DFT results

Y2Ir3Al9 in #63 by DFT-r2SCAN => 4d orbital population per Y atom (occupied states) 2.4, mean energy of the filled yttrium 4d states measured from the Fermi level -2.39 eV, 5d orbital population per Ir atom (occupied states) 8.2, mean energy of the filled iridium 5d states measured from the Fermi level -3.22 eV, 3p orbital population per Al atom (occupied states) 2.1, mean energy of the filled aluminum 3p states measured from the Fermi level -3.60 eV